First-principles data

Crystal & Theory & Remark & Result \\
\hline
single Cu adatom on Ru(0001) with 0.25 ML Si substituted into the top layer & DFT-PBEsol & the added element's arrangement is assumed & distance to the nearest Ru atom (at the easiest hop's saddle) 2.43 Å; height above the clean surface's outermost atom (at the easiest hop's saddle) 1.94 Å; Bader charge (at the easiest hop's saddle) 0.06 e; magnitude of its Hirshfeld spin moment (at the easiest hop's saddle) 0.00 μB \\
a single W adatom on graphene & DFT-PBEsol & the same calculation in r2SCAN+rVV10 missed its lab check on barriers; assumes that the spin changes freely along the path; functionals disagree on its spin & hopping diffusion barrier in the easiest direction 0.277 eV \\